h-BN (P63/mmc), vacancy of B, at the measured lattice, charge 0, spin 1/2, about C2v symmetry by DD-PBE0 on HSE06 geometries (remark: may be spin-contaminated) => total spin population on the B atoms 0.02 electrons, total spin population on the N atoms 0.98 electrons